DFT results

| Compound | System | Functional | Remark | Shortest Rh_ads–Rh_surf distance [angstrom] | Smallest bond length between C of the adsorbate and Rh of the surface [angstrom] | Smallest bond length between H of the adsorbate and Rh of the surface [angstrom] | Longest Rh-C bond length in the adsorbate [angstrom] | Longest C-O bond length in the adsorbate [angstrom] | d(Rh–O) in the adsorbate [angstrom] |
|---|---|---|---|---|---|---|---|---|---|
| RhH(CO)4(ads) on O-precovered Rh(111) with an O areal density of 7.9 × 10^14 cm⁻² | supercell area of 1.01 nm² | rev-vdW-DF2 | a ligand is bound by another atom than usual; the layer rearranges into a higher form than its reference, and a lower one may exist; an adsorbed state may be short-lived; it may split as it lands; the search may have missed a lower arrangement of the layer | 2.92 | 2.02 | 1.71 | 2.07 | 1.21 | 2.36 |